Computed values

amorphous SiO$_{2}$ surface bearing 4.1 OH groups per nm², reaction O-H* + Ru(dmpd)2 → O-Ru(dmpd)* + Hdmpd (Ru(dmpd)2 = bis(2,4-dimethylpentadienyl)ruthenium), surface cell area 1.45 nm², p = 10 Pa by transition-state theory on rev-vdW-DF2//r²SCAN+rVV10 (remark: this method missed its lab check on sticking probabilities; a higher saddle may lie on the way; a lower path may exist; one patch of a glass that a learned potential made; the saddle may be that of another motion; the slab has a lower form) → log10(r$_{net}$ / s⁻¹) per site at 150 °C, competing reactions neglected -5.3, log10(r$_{net}$ / s⁻¹) per site at 250 °C, competing reactions neglected -4.2, log10(r$_{net}$ / s⁻¹) per site at 350 °C, competing reactions neglected -3.8, log10(r$_{net}$ / s⁻¹) per site at 450 °C, competing reactions neglected -3.4
hydroxylated monoclinic ZrO$_{2}$($\bar{1}$11) with 4.5 bridging OH nm⁻², reaction [C2H3O2]* + MoCl5 → Cl* + [C2H3O2]MoCl4* at a full inhibitor layer of acetic acid (bound by AcOH + OH* → C2H3O2* + H2O; 4.5 per nm²), surface cell area 1.33 nm², p = 10 Pa by transition-state theory on optB88-vdW//r²SCAN+rVV10 (remark: not checked against measurements; an unconfirmed saddle; in the adsorbed product the ligand only bridges to the surface; other bonds change too; the product can fall back, so it assumes a further step that takes 1 s; with estimated vibrations) → log10(r$_{net}$ / s⁻¹) per site at 250 °C, competing reactions neglected -5.3, log10(r$_{net}$ / s⁻¹) per site at 400 °C, competing reactions neglected -7.2, log10(r$_{net}$ / s⁻¹) per site at 550 °C, competing reactions neglected -8.4
Si(100)-(2×1) with two H per dimer, one on each dimer atom, reaction Si-H* + HfCp(NMe2)3 → Si-Hf(C5H5)(NMe2)2* + HNMe2 (HfCp(NMe2)3 = (cyclopentadienyl)tris(dimethylamido)hafnium), surface cell area 1.18 nm², p = 10 Pa by transition-state theory on rev-vdW-DF2//r²SCAN+rVV10 (remark: this method missed its lab check on sticking probabilities) → log10(r$_{net}$ / s⁻¹) per site at 150 °C, competing reactions neglected -2.5, log10(r$_{net}$ / s⁻¹) per site at 250 °C, competing reactions neglected -2.5, log10(r$_{net}$ / s⁻¹) per site at 350 °C, competing reactions neglected -2.5, log10(r$_{net}$ / s⁻¹) per site at 450 °C, competing reactions neglected -2.6
bare Cu(111), reaction MoCp2H2 → MoH(C5H5)2* + H* (MoCp2H2 = bis(cyclopentadienyl)dihydridomolybdenum), 0.88 nm² cell, gas at 10 Pa by transition-state theory on rev-vdW-DF2//r²SCAN+rVV10 (remark: this method missed its lab check on sticking probabilities; assumes that the H is carried off) → log10(r$_{net}$ / s⁻¹) per site at 150 °C, competing reactions neglected 4.2, log10(r$_{net}$ / s⁻¹) per site at 250 °C, competing reactions neglected 4.1, log10(r$_{net}$ / s⁻¹) per site at 350 °C, competing reactions neglected 3.9, log10(r$_{net}$ / s⁻¹) per site at 450 °C, competing reactions neglected 3.5